Calculated properties

Crystal  Case  Functional  Remark  Result
Bi-substituted Si3Ge (P-4m2, 2.08% of Si atoms replaced, dopant density 7.5×10²⁰ cm⁻³)  ordered alloy, periodic array of neutral dopants, site beside 2 Si and 2 Ge, at the undoped r2SCAN lattice, site symmetry mm2, no spin-orbit coupling  DFT (r2SCAN)  not checked against measurements; another form is close in energy, and other methods may prefer it  dopant-induced VB edge shift (host-core reference) -0.031 eV; retained spectral weight at the valence band maximum (VBM) 98 %; VBM weight on Bi 2.7 %; change in CBM energy due to doping, with the host atom cores as reference -0.034 eV; spectral weight retained by the conduction band edge 98 %; Bi character of the CBM 1.8 %
InGaZnO4:Nb (R3m, 11.1% substitution on the In site, [Nb] = 1.4×10²¹ cm⁻³)  crystalline, Ga and Zn in distinct layers, ordered neutral dopants, lattice constants fixed at pristine r2SCAN values, dopant site symmetry m, SOC neglected  LAK on r2SCAN geometries  not checked against measurements; another form is close in energy, and other methods may prefer it  dopant-induced VB edge shift (host-core reference) 0.025 eV; retained spectral weight at the valence band maximum (VBM) 99 %; VBM weight on Nb 0.1 %; minority-minus-majority spin splitting of the valence band maximum (VBM) 0.001 eV; change in CBM energy due to doping, with the host atom cores as reference 0.044 eV; spectral weight retained by the conduction band edge 82 %
InGaZnO4:Si (R3m, 11.1% substitution on the Ga site, [Si] = 1.4×10²¹ cm⁻³)  crystalline, separate Ga and Zn layers, periodic dopants (q = 0), undoped r2SCAN cell, w/o SOC  DFT (r2SCAN)  not checked against measurements  dopant-induced VB edge shift (host-core reference) -0.071 eV; retained spectral weight at the valence band maximum (VBM) 97 %; VBM weight on Si 0.1 %; change in CBM energy due to doping, with the host atom cores as reference -0.066 eV; spectral weight retained by the conduction band edge 99 %; Si character of the CBM 1.3 %
GaAs (F-43m) with Si replacing 3.12% of the As atoms (6.9×10²⁰ cm⁻³)  periodic dopants in the neutral charge state, lattice vectors of the r2SCAN-relaxed undoped host, spin-orbit effects omitted  LAK on r2SCAN geometries  not checked against measurements  dopant-induced VB edge shift (host-core reference) 0.105 eV; retained spectral weight at the valence band maximum (VBM) 96 %; VBM weight on Si 3.7 %; change in CBM energy due to doping, with the host atom cores as reference 0.076 eV; spectral weight retained by the conduction band edge 92 %; Si character of the CBM 0.4 %